A pair made of carbon replacing oxygen and carbon replacing oxygen in α-quartz SiO2 (charge -1, spin 1/2, about C1 symmetry, nucleus: O with 2 Si at 1.60 to 1.65 Å, 2.86 Å from the atom with the most spin) was studied in HSE06, where its ¹⁷O HFC principal value A_ii (lowest in magnitude) equals -7.46 MHz, its ¹⁷O principal hyperfine coupling constant (middle by magnitude) equals -7.64 MHz, its ¹⁷O HFC principal value A_ii (greatest in magnitude) equals -18.6 MHz and its core-polarization contribution to the ¹⁷O isotropic hyperfine coupling constant equals 2.69 MHz.